DFT results

GeMg2N4Sn (#7) was studied in optB88-vdW, where its harmonic mean of the directional hole effective masses equals 0.559 m0.

The (100) surface plane of MnFeGe2 (manganese iron germanide) (#4) (4.6 Å thick film) was studied in GGA-PBEsol, where its net magnetic moment μ equals 1.12 μB per atom.

AsNbO4 (#33) was studied in GGA-PBE (remark: doubtful: it includes the strain energy of another functional's geometry), where its E_f equals -2.02 eV atom⁻¹.

Within r²SCAN, wurtzite zinc sulfide is found to have an E_f of -1.00 eV atom⁻¹. When ZnS (sphalerite, F-43m) is measured, the formation enthalpy is -206 kJ/mol (298 K).

Neutral Se on the Pd site (site 1 of 2) in PdSSe (#14) (24-atom supercell, elemental reference states) was studied in r²SCAN (remark: doubtful: it includes the strain energy of another functional's geometry), where its energy of formation equals 1.80 eV.

Within GGA-PBE, the (11-20) surface plane of CGeSiSn (#156) (3.7 Å thick film) is found to have a γ_surf of 0.69 J/m2.

Within revPBE, an isolated sheet of ordered CrI0.5Cl2.5 is found to have a net magnetic moment μ of 0.75 μB per atom.

The (100) surface plane of In2AlSb3 (indium aluminum antimonide) (#119) (6.8 Å thick film) was studied in GGA-PBEsol, where its average distance from each atom to its closest neighbor equals 2.749 Å, its slab thickness between the outermost nuclei equals 5.178 Å and its minimum nearest-neighbour distance equals 2.658 Å.

The (100) surface plane of ZrO2 (zirconia) (#137) (3.6 Å thick film) was studied in HSE, where its calculated min. direct gap equals 5.215 eV. Experiment gives ZrO2 (tetragonal, P42/nmc) a smallest direct gap of 5.87 eV (film, nanostructure, 5 nm layers in Al2O3 nanolaminate, Al2O3 absorption subtracted, optical transmission and reflection).

Within revPBE, the (110) surface plane of c-boron phosphide (4.8 Å thick film) is found to have a calculated Eg of 0.00 eV. In experiments on bulk BP (zincblende, F-43m), the band gap is 2.1 eV (300 K).

Within rVV10, Sc2Se2Te (#166) is found to have a unit-cell edge length a of 4.014 Å, a unit-cell edge length c of 28.94 Å, a calculated density of 4.633 g/cm3, an average distance from each atom to its closest neighbor of 2.726 Å and a mean interlayer d-spacing of 9.646 Å.

Within r2SCAN+D3(BJ), a sheet of alpha-TiCl3 (R-3) (1 layer) is found to have a CBM depth below vacuum of 5.05 eV.

chalcopyrite magnesium germanium phosphide was studied in HSE06@PBE, where its calculated Eg equals 2.15 eV. Measurements on MgGeP2 (sphalerite, F-43m) find a band gap of 2.0 eV.

Within PET-OMAD-S (machine-learned potential), the (10-10) surface plane of wurtzite aluminum nitride (#186) (16.2 Å thick film) is found to have a γ_surf of 2.25 J/m2.

Within LDA, the (010) surface plane of MnP-type nickel germanide (3.4 Å thick film) is found to have an average distance from each atom to its closest neighbor of 2.326 Å, a slab thickness between the outermost nuclei of 2.567 Å and a minimum nearest-neighbour distance of 2.326 Å.

Neutral Sc on the Na site in NaMg4Sc intermetallic (#216) (24-atom supercell) was studied in GGA-PBE, where its near-Fermi-level density of states (DOS, window half-width ≈ 0.4 eV) equals 0.844 states/eV per atom.